- clean rutile SnO2(110) slab, ordered monolayer of the thiol C12H10S (R-SH → RS* + H*, R = biphenyl-4-yl, H* on a surface anion), areal density 3.11 nm⁻², 2-molecule supercell: rev-vdW-DF2 (remark: this kind of calculation missed its lab check; sensitive to the slab's thickness; such changes were mostly too negative) change in work function on coating (the step in the vacuum level, with no band bending) -1.32 eV
- clean Ir(111), ordered monolayer of the carboxylic acid C13H10O2 (R-COOH → RCOO* + ½ H2, R = biphenyl-4-yl), areal density 4.49 nm⁻², 2-molecule supercell: optB88-vdW on rev-vdW-DF2 geometries (remark: this kind of calculation missed its lab check; such changes were mostly too negative; noisy by about 0.05 eV) change in work function on coating -2.42 eV